DFT results

compound  space group  case  method  mean NN distance [Å]  film thickness t from the outermost nuclear positions [Å]  shortest interatomic contact [Å]
Ag$_{2}$Se$_{3}$Sn (010) surface  #43  12.8 Å thick  GGA-PBEsol  2.544  11.26  2.505
hafnium germanate (001) surface  #18  11.0 Å thick  HSE  1.897  9.508  1.847
KSe$_{2}$V (11$\bar{2}$0) surface  #194  3.5 Å thick  r²SCAN  2.667  2.792  2.460
cesium ozonide (100) surface  #14  11.6 Å thick  GGA-PBEsol  1.766  8.978  1.335